First-principles data

1. ZrPtSe2Te2, 2D sheet, under an in-plane biaxial strain of +3%: r2SCAN strain energy 16.88 meV atom⁻¹, avg. in-plane σ2D (tension > 0) 2.067 N/m
2. Sn2SeTe (space group Amm2), +1.5% biaxial strain in the (001) plane: LDA strain energy 5.011 meV atom⁻¹, average of the two in-plane principal stresses (tension taken as positive) 1.873 GPa
3. In4P3As (space group R3m), +2% biaxial strain in the (0001) plane, other dimensions held: GFN1-xTB (tight binding) strain energy 9.317 meV atom⁻¹, average of the two in-plane principal stresses (tension taken as positive) 2.661 GPa
4. Sr3ZrTi2O9 (space group P4/mmm), +2% biaxial strain in the (110) plane, other dimensions held: MACE-MPA-0 (machine-learned potential) strain energy 12.11 meV atom⁻¹, average of the two in-plane principal stresses (tension taken as positive) 7.019 GPa
5. rhombohedral Ge2TeSe (space group R3m), -3% (0001) biaxial strain, out-of-plane dimension fixed: PBEsol strain energy 20.30 meV atom⁻¹, average of the two in-plane principal stresses (tension taken as positive) -4.648 GPa
6. SiGe (space group Imm2), -1.5% biaxial strain in the (001) plane, other dimensions held: Tersoff (force field) strain energy 6.640 meV atom⁻¹, average of the two in-plane principal stresses (tension taken as positive) -3.227 GPa
7. monoclinic HfTi3O8 (space group Cm), -1.2% equibiaxial strain in (010): SevenNet-l3i5+D3(BJ) (machine-learned potential) strain energy 3.631 meV atom⁻¹, average of the two in-plane principal stresses (tension taken as positive) -3.894 GPa
8. monoclinic In2GeSiO7 (space group Cm), -1.5% equibiaxial strain in (001): PET-MAD-S 1.6+D3(BJ) (machine-learned potential) strain energy 2.880 meV atom⁻¹, average of the two in-plane principal stresses (tension taken as positive) -2.430 GPa
9. Mo4S3Se5 (space group P3m1), -0.8% biaxial strain in the (0001) plane: PBE+D3(BJ) strain energy 1.876 meV atom⁻¹, average of the two in-plane principal stresses (tension taken as positive) -1.922 GPa
10. trigonal MgZnSSe (space group P3m1), +2.4% equibiaxial strain in (0001): MACE-MPA-0 (machine-learned potential) strain energy 8.530 meV atom⁻¹, average of the two in-plane principal stresses (tension taken as positive) 2.360 GPa
11. kesterite Cu2HgSnSe4, -2% equibiaxial strain in (001): PBEsol+D3(BJ) strain energy 3.978 meV atom⁻¹, average of the two in-plane principal stresses (tension taken as positive) -1.091 GPa
12. trigonal GaAlAs2 (space group P3m1), +2.4% equibiaxial strain in (0001): CHGNet 0.3.0 (machine-learned potential) strain energy 5.103 meV atom⁻¹, average of the two in-plane principal stresses (tension taken as positive) 1.362 GPa
13. orthorhombic CaMgAsI (space group Pmm2), +1% equibiaxial strain in (001): PBEsol strain energy 0.576 meV atom⁻¹, average of the two in-plane principal stresses (tension taken as positive) 0.276 GPa
14. orthorhombic Ti2TaWAl8 (space group Imm2), +1.5% uniaxial deformation along [100], cell otherwise fixed: PET-OMat-S (machine-learned potential) strain energy 1.832 meV atom⁻¹, uniaxial normal stress (compression negative) 2.459 GPa
15. hexagonal Y3NiAlS7 (space group P63), -1% equibiaxial strain in (0001): PBE (remark: not the ground state) strain energy 1.579 meV atom⁻¹, average of the two in-plane principal stresses (tension taken as positive) -1.022 GPa
16. hexagonal HfWN2 (space group P-6m2), uniaxial strain ε = -1.6% along [0001]: PET-MAD-S 1.6 (machine-learned potential) strain energy 4.478 meV atom⁻¹, uniaxial normal stress (compression negative) -8.285 GPa